hexagonal RbSnBi [P6_3mc, no. 186], aluminum at the tin position (Al_Sn), substitution level 1/8 by SevenNet-l3i5+D3(BJ) (machine-learned potential) -> substitution energy 0.63 eV
tetragonal strontium hafnate [I4/mcm, no. 140], lutetium at the hafnium position (Lu_Hf), substitution level 1/6 by MACE-MPA-0 (machine-learned potential) -> substitution energy 1.99 eV
orthorhombic CaIrInGa2Al [Pmma, no. 51], strontium at the calcium position (Sr_Ca), substitution level 1/4 by PBEsol -> electronic DOS in a window of about ±0.4 eV centered on the Fermi energy 0.273 states/eV per atom
rhombohedral Nb2Mn3Ge [R-3m, no. 166], neutral germanium-on-niobium antisite defect (Ge_Nb), pure-element reservoirs, 24-atom supercell by mBEEF (remark: doubtful: it includes the strain energy of another functional's geometry) -> formation energy E_f 0.59 eV
HfTiAsP [P-6m2], Sc substituting for Hf, 1 in 8 by r2SCAN -> substitution energy -0.46 eV
Hf4SnC2Bi [P-6m2], neutral Bi-on-Hf antisite (site 1 of 2), 32-atom cell, from the pure elements by r2SCAN -> formation energy E_f 5.14 eV
(100)-oriented tetragonal BaSr3Pd surface [I4mm, no. 107], 12.1-Å-thick slab by PBEsol -> workfunction 2.52 eV
Ca3IrAl3Si2, (10-10) film, about 12 Å thick (on the ordered crystal's own axes), with Mg for the outermost Ca by HSEsol+SOC -> electronic DOS in a window of about ±0.2 eV centered on the Fermi energy 0.367 states/eV per atom
MnSn2 [I4/mcm] by BEEF-vdW -> magnetic moment per atom 0.86 μB per atom
trigonal Hf4TaSe10 [P-3m1, no. 164], arsenic at the selenium position (As_Se) (site 1 of 5), substitution level 1/40 by optB88-vdW (remark: doubtful: it includes the strain energy of another functional's geometry) -> substitution energy 2.03 eV
trigonal K2Pb2Ge2O7 [P-3, no. 147], neutral missing oxygen atom (V_O) (4-fold site), pure-element reservoirs, 26-atom supercell by LDA -> formation energy E_f 3.71 eV
hexagonal Hf4ZnGaN2 [P-6m2, no. 187], neutral missing hafnium atom (V_Hf) (site 2 of 2), calculated in a cell of 32 atoms by HSE12s -> electronic DOS in a window of about ±0.4 eV centered on the Fermi energy 0.313 states/eV per atom
tetragonal WFePt2 [I4/mmm, no. 139] by r2SCAN -> electronic DOS in a window of about ±0.2 eV centered on the Fermi energy 0.687 states/eV per atom, average Fermi velocity 3.611 10⁵ m/s, spin polarization P close to the Fermi level -25.35 %, largest local magnetic moment (spin contribution) 2.752 μB
hexagonal Zr3Ir2RhAl3 [P-62m, no. 189] by MACE-MPA-0 (machine-learned potential) -> bulk modulus K 159 GPa
monoclinic La3Ir7Pd2 [C2/m, no. 12], platinum at the iridium position (Pt_Ir) (6-fold site), substitution level 1/21 by MACE-MPA-0 (machine-learned potential) -> substitution energy -0.52 eV
WGeAs [C2/m], neutral Ge vacancy, 36-atom cell by LDA -> computed HOMO-LUMO gap 0.000 eV
Ru3Pt3Ag4Cu4 [P-1] by HSE06 -> electronic DOS in a window of about ±0.4 eV centered on the Fermi energy 0.473 states/eV per atom, excess enthalpy over a mechanical mixture of C2/m Pt3Ag2Cu2 and C2/m Ru3Ag2Cu2 4.582 meV per atom
monoclinic Ga2Al2P3Sb [Pm, no. 6], boron at the gallium position (B_Ga) (next to 3 P and 1 Sb), substitution level 1/8 by r2SCAN -> lattice parameter a 5.570 Å, unit cell dimension b 3.933 Å, lattice parameter c 7.899 Å, mean dopant-site bond length (CN = 4) 2.132 Å, per-atom volume change ΔV/V_0 -2.971 %
orthorhombic BaCu2Ga5 [Immm, no. 71] by optPBE-vdW -> computed band-gap energy 0.00 eV
trigonal Ba3Sc2ZrO9 [P-3m1, no. 164] by r2SCAN -> lattice parameter a 5.921 Å, lattice parameter c 7.265 Å
trigonal Cd7HgS6Te2 [P3m1, no. 156], neutral missing cadmium atom (V_Cd) (site 4 of 7), calculated in a cell of 48 atoms by r2SCAN -> average outward displacement of the defect's nearest neighbors -0.324 Å, max. displacement of host atoms 0.372 Å
zinc-blende gallium(III) phosphide, bismuth at the phosphorus position (Bi_P), with 3.7% bismuth by HSE06 -> lattice parameter a 5.496 Å, mean dopant-site bond length (CN = 4) 2.594 Å, per-atom volume change ΔV/V_0 1.734 %
monoclinic NaLuSeS [P2/m, no. 10] by PET-OMAD-S (machine-learned potential) -> excess enthalpy over a mechanical mixture of R-3m NaLuSe2 and R-3m NaLuS2 5.271 meV per atom
Pt7Ag5 [Cm], Zn substituting for Pt (site 5 of 7), 1 in 21 by r2SCAN -> lattice parameter a 9.333 Å, unit cell dimension b 2.783 Å, lattice parameter c 14.91 Å, mean dopant-site bond length (CN = 12) 2.804 Å, per-atom volume change ΔV/V_0 -0.206 %